Simulation summary

Na₂Ni₃O₅ (space group P1̄) was studied in r2SCAN+U, where its ΔHf equals -1.3 eV per atom.
Within DFT (r2SCAN), Ti₅B₆ (space group Cmmm) is found to have a ΔHf of -1.0 eV per atom.